First-principles data

We ran PBEsol on HSE06 geometries on a B–H defect pair (B$_\text{Ga}$–H$_\text{i}$) in gallium arsenide (GaAs) (charge 0, spin 1/2, about C3v symmetry, nucleus: As with 4 Ga at 2.44 to 2.46 Å, 3.74 Å from the atom with the most spin, mean of 3 alike) and found that its ⁷⁵As nuclear quadrupole coupling constant is -2.70 MHz and its site spin magnetisation (Voronoi-cell integration) is 0.030 electrons.